Computed values

| compound | symmetry | case | method | remark | result |
|---|---|---|---|---|---|
| beta-trisilicon tetranitride | P6₃/m | Si_N-Si_N, most stable configuration of each charge state | HSE06 | its two charges lie on unlike sites or axes; not checked against measurements | transition level ε(0/2−) measured from the VBM 4.93 eV; pressure coefficient of the energy separation from the VBM up to the (0/-2) level -31 meV/GPa; pressure dependence of the (0/-2) level depth below EC, d(EC − ET)/dP 45 meV/GPa |
| trigonal yttrium oxide fluoride | - | K_Y | HSE06 | a charge may not be stable; the host's gap may be too narrow | transition level ε(+/0) measured from the VBM 1.52 eV; transition level ε(+/0) measured down from the CBM 5.12 eV; transition level ε(0/−) measured from the VBM 1.54 eV; transition level ε(0/−) measured down from the CBM 5.10 eV; transition level ε(−/2−) measured from the VBM 1.61 eV; transition level ε(−/2−) measured down from the CBM 5.03 eV |
| yttrium aluminum nitride (YAl₃N₄) | Cm | K_Y, ordered alloy | r2SCAN with HSE06 band edges | the host's gap may be too narrow | transition level ε(+/0) measured from the VBM 1.14 eV; transition level ε(+/0) measured down from the CBM 2.57 eV; transition level ε(0/−) measured from the VBM 1.54 eV; transition level ε(0/−) measured down from the CBM 2.17 eV; transition level ε(−/2−) measured from the VBM 1.99 eV; transition level ε(−/2−) measured down from the CBM 1.72 eV |
| alpha-germanium | - | Bi_Ge-V_Ge, most stable configuration of each charge state | DD-r2SCAN | the spin is unsure | transition level ε(0/−) measured from the VBM 0.15 eV; pressure coefficient of the energy separation from the VBM up to the (0/-1) level -6 meV/GPa; pressure dependence of the (0/-1) level depth below EC, d(EC − ET)/dP 54 meV/GPa |
| ordered AlSb₀.₁₂₅As₀.₈₇₅ | F4̄3m | Sn_As, site 24g of an ordered alloy, 4 Al neighbours, ⟨d⟩ = 2.47 Å | G0W0 from r2SCAN + r2SCAN relaxation energies | not converged with the cell's size; not checked against measurements | transition level ε(0/−) measured from the VBM 0.87 eV |
| anatase TiO2 | I41/amd | Ca on Ti's site | DD-RSH-CAM | - | transition level ε(+/0) measured from the VBM 1.51 eV; transition level ε(+/0) measured down from the CBM 3.15 eV |
| alpha-quartz silicon dioxide | - | Al_Si-C_Si, total magnetic moment 2 μB for q = +1 and 1 μB for q = 0 | DD-r2SCAN | - | transition level ε(+/0) measured from the VBM 2.16 eV; transition level ε(+/0) measured down from the CBM 8.43 eV |
| a-In-Ga-Zn-O (In:Ga:Zn = 2:1:2) containing an O_i defect | - | at a site where it rests at charge 0 as a peroxide ion, with O bonded to Ga at 1.97 Å, In at 2.24 Å, and O bonded to Zn at 1.98 Å, Zn at 2.00 Å, Zn at 2.43 Å | r2SCAN | a learned potential made the glass; not checked against measurements, and a related check on crystals missed; one site in one model; a lower form exists; includes a lasting rearrangement of the glass | transition level ε(0/2−) measured from the VBM 0.49 eV |
| cubic boron nitride | - | C_B-Mg_B, most stable configuration of each charge state | r2SCAN | one charge would lose its carrier to a band; not checked against measurements | transition level ε(+/0) measured from the VBM -0.19 eV; pressure coefficient of the energy separation from the VBM up to the (+1/0) level 0 meV/GPa; pressure dependence of the (+1/0) level depth below EC, d(EC − ET)/dP 3 meV/GPa |
| alpha-bismuth(III) telluride | - | Pd_Bi | HSE06 | spin-orbit coupling matters here, and is left out; less sure for a partly filled d or f shell; a charge may not be stable; this method missed its lab check | transition level ε(+/0) measured from the VBM 0.28 eV; transition level ε(+/0) measured down from the CBM 0.58 eV; transition level ε(0/−) measured from the VBM 0.39 eV; transition level ε(0/−) measured down from the CBM 0.48 eV; transition level ε(−/3−) measured from the VBM 0.68 eV; transition level ε(−/3−) measured down from the CBM 0.19 eV |
| WO3 | P21/c | Pt on W's site | r2SCAN with HSE06 band edges | spin-orbit coupling matters here, and is left out; less sure for a partly filled d or f shell; a charge may not be stable; the host's gap is unsure | transition level ε(0/−) measured from the VBM 1.17 eV; transition level ε(0/−) measured down from the CBM 1.93 eV |
| rutile magnesium difluoride | P4₂/mnm | Cd_Mg | DD-RSH-CAM | a charge may not be stable; the host's gap may be too wide | transition level ε(0/−) measured from the VBM 12.45 eV; transition level ε(0/−) measured down from the CBM 1.76 eV; transition level ε(−/2−) measured from the VBM 12.50 eV; transition level ε(−/2−) measured down from the CBM 1.72 eV |
| wurtzite zinc(II) oxide | - | Ag_Zn-Al_Zn, most stable configuration of each charge state | HSE06 | not checked against measurements | transition level ε(+/0) measured from the VBM 0.77 eV; pressure coefficient of the energy separation from the VBM up to the (+1/0) level -1 meV/GPa; pressure dependence of the (+1/0) level depth below EC, d(EC − ET)/dP 17 meV/GPa |
| additional nickel atom in an a-C:H matrix with 36 atomic percent hydrogen | - | cell average, taking the minimum-energy configuration from each cell | r2SCAN+rVV10 on r2SCAN geometries | not checked against measurements; the glass is a bond-switching model; charge or spin leaves the guest in some cells; an electronic state is unsure; inside a band | transition level ε(2+/+) measured from the VBM -1.45 eV |
| additional rhodium atom in the amorphous GeSe matrix | - | cell average, taking the minimum-energy configuration from each cell | PBEsol on r2SCAN geometries | not checked against measurements; a learned potential made the glass | transition level ε(3+/+) measured from the VBM 0.01 eV |
| 4H-carborundum | P6₃mc | Ga_Si-Sc_Si, most stable configuration of each charge state | DD-r2SCAN | the pair may not be bound; its two charges lie on unlike sites or axes; not checked against measurements | transition level ε(−/2−) measured from the VBM 1.42 eV; pressure coefficient of the energy separation from the VBM up to the (-1/-2) level 8 meV/GPa; pressure dependence of the (-1/-2) level depth below EC, d(EC − ET)/dP -5 meV/GPa |
| cubic gallium(III) arsenide | - | Cu_Ga-Ga_As, most stable configuration of each charge state | r2SCAN | - | transition level ε(−/2−) measured from the VBM 0.52 eV; pressure coefficient of the energy separation from the VBM up to the (-1/-2) level 12 meV/GPa; pressure dependence of the (-1/-2) level depth below EC, d(EC − ET)/dP 99 meV/GPa |
| tetragonal zirconium oxide | - | Be_Zr | HSE06 | the host's gap may be too narrow | transition level ε(3+/2+) measured from the VBM 1.44 eV; transition level ε(3+/2+) measured down from the CBM 4.27 eV; transition level ε(2+/2−) measured from the VBM 1.73 eV; transition level ε(2+/2−) measured down from the CBM 3.98 eV |
| cubic BAs | F-43m | Be on B's site next to C on As's site, in its lowest form at each charge | r2SCAN | one charge would lose its carrier to a band; not checked against measurements | transition level ε(0/−) measured from the VBM 0.00 eV; pressure coefficient of the energy separation from the VBM up to the (0/-1) level -4 meV/GPa; pressure dependence of the (0/-1) level depth below EC, d(EC − ET)/dP -3 meV/GPa |
| rhombohedral lanthanum aluminum oxide | - | Nb_Al | G0W0 from r2SCAN + r2SCAN relaxation energies | less sure for a partly filled d or f shell; r2SCAN misplaces the host's 4f levels; the host's gap may be too narrow; not converged with the cell's size; not checked against measurements | transition level ε(2+/+) measured from the VBM 4.17 eV |
| ordered AlSb₀.₇₅As₀.₂₅ | P4̄3m | Ba_Al, ordered alloy | G0W0 from r2SCAN + r2SCAN+rVV10 relaxation energies | spin-orbit coupling matters here, and is left out; not converged with the cell's size; not checked against measurements | transition level ε(0/−) measured from the VBM 0.66 eV |
| rhombohedral barium titanium oxide | - | Li_Ba | DD-RSH-CAM | this method missed its lab check | transition level ε(3+/+) measured from the VBM 1.47 eV; transition level ε(3+/+) measured down from the CBM 3.72 eV; transition level ε(+/−) measured from the VBM 1.53 eV; transition level ε(+/−) measured down from the CBM 3.66 eV |
| hafnium orthosilicate | I4₁/amd | Ptᵢ | r2SCAN with HSE06 band edges | a lower state may be missing; spin-orbit coupling matters here, and is left out; less sure for a partly filled d or f shell; the host's gap may be too narrow | transition level ε(0/2−) measured from the VBM 5.05 eV; transition level ε(0/2−) measured down from the CBM 2.19 eV; transition level ε(2−/4−) measured from the VBM 6.53 eV; transition level ε(2−/4−) measured down from the CBM 0.72 eV |
| bixbyite indium sesquioxide | - | N_O-Hᵢ, N↑ − N↓ equivalent to 1 μB at q = +1 and 0 μB at q = 0, higher-lying local minimum at q = 0 | r2SCAN | one charge is never the lowest (negative U); this method missed its lab check | transition level ε(+/0) measured from the VBM 0.89 eV; transition level ε(+/0) measured down from the CBM 0.78 eV |
| orthorhombic antimony(III) selenide | Pnma | Alᵢ | r2SCAN+rVV10 with HSE06 band edges | a lower state may be missing | transition level ε(3+/+) measured from the VBM 0.72 eV; transition level ε(3+/+) measured down from the CBM 0.69 eV |
| tritantalum pentanitride | Cmcm | vanadium replacing tantalum, site 8f (6 × N, mean bond length 2.09 Å) | HSE06 | less sure for a partly filled d or f shell; this method missed its lab check | transition level ε(4+/0) measured from the VBM 0.74 eV; transition level ε(4+/0) measured down from the CBM 1.53 eV; transition level ε(0/−) measured from the VBM 1.41 eV; transition level ε(0/−) measured down from the CBM 0.87 eV; transition level ε(−/2−) measured from the VBM 1.71 eV; transition level ε(−/2−) measured down from the CBM 0.56 eV |
| Cl on Se's site in free-standing monolayer WSe2 (2H) under 2% biaxial compression | - | - | dielectric-dependent range-separated hybrid r2SCAN | such values missed their lab check | transition level ε(+/0) measured from the VBM 1.65 eV; transition level ε(+/0) measured down from the CBM 1.01 eV; CTL (+1/0) w.r.t. vacuum -4.05 eV; transition level ε(0/−) measured from the VBM 2.15 eV; transition level ε(0/−) measured down from the CBM 0.51 eV; CTL (0/-1) w.r.t. vacuum -3.55 eV |
| silicon carbodiimide nitride | Aea2 | Sr_Si | HSE06 | a charge may not be stable; the host's gap may be too narrow | transition level ε(0/−) measured from the VBM 1.14 eV; transition level ε(0/−) measured down from the CBM 4.64 eV |
| zinc-blende ZnS | F4̄3m | Zr_Zn | r2SCAN with HSE06 band edges | less sure for a partly filled d or f shell; the host's gap may be too narrow | transition level ε(2+/+) measured from the VBM 1.76 eV; transition level ε(2+/+) measured down from the CBM 1.62 eV; transition level ε(+/0) measured from the VBM 2.65 eV; transition level ε(+/0) measured down from the CBM 0.73 eV |
| alpha-aluminium oxide | R3̄c | Ge_Al-La_Al, most stable configuration of each charge state | HSE06 | not checked against measurements | transition level ε(2+/+) measured from the VBM 0.50 eV; pressure coefficient of the energy separation from the VBM up to the (+2/+1) level -7 meV/GPa; pressure dependence of the (+2/+1) level depth below EC, d(EC − ET)/dP 58 meV/GPa |
| tetragonal strontium titanium oxide | - | Hg_Ti, N↑ − N↓ equivalent to 0 μB at q = 0 and 1 μB at q = -1, higher-lying local minimum at q = 0 | DD-r2SCAN | one charge is never the lowest (negative U); depends on the cell's size; may include a distortion of the host itself | transition level ε(0/−) measured from the VBM 1.18 eV; transition level ε(0/−) measured down from the CBM 2.58 eV |
| InAlP2 | P-4m2 | Nb on In's site | DD-RSH-CAM | less sure for a partly filled d or f shell | transition level ε(+/0) measured from the VBM 0.91 eV; transition level ε(+/0) measured down from the CBM 1.47 eV; transition level ε(0/−) measured from the VBM 2.23 eV; transition level ε(0/−) measured down from the CBM 0.15 eV |